First-principles data

Compound, Case, Method, Remark, Result
α-cristobalite SiO₂(101) slab bearing 4.9 single silanols (≡Si-OH) per square nanometer of surface, "band of the O-H stretch of OH bonded to Si (one mode per cell) at the reacting site after the step O-H* + MoOCl4 → O-MoOCl3* + HCl, lateral cell size 1.6 nm²", r2SCAN+rVV10, the product may have lower forms, bond length averaged over the stretching bonds 0.962 Å; longitudinal interatomic force constant (Cartesian IFC) of the bond 49.7 eV/Å²
Si(100)-(2×1)-H phase with all dimers doubly occupied as H–Si–Si–H, "band of the antisymmetric C-H stretch of CH3 bonded to C (2 modes per cell) at the reacting site after the step Si-H* + Si(nPr)(OMe)3 → Si-Si(nPr)(OMe)2* + MeOH, lateral cell size 1.2 nm²", rev-vdW-DF2, the product may have lower forms, bond length averaged over the stretching bonds 1.103 Å
β-Si3N4(10-10) with 4.5 NH2 and 4.5 NH per nm², "band of the N-H stretch of NH bonded to two Si (6 modes per cell), 1.3 nm² cell", DFT-PBEsol, -, bond length averaged over the stretching bonds 1.027 Å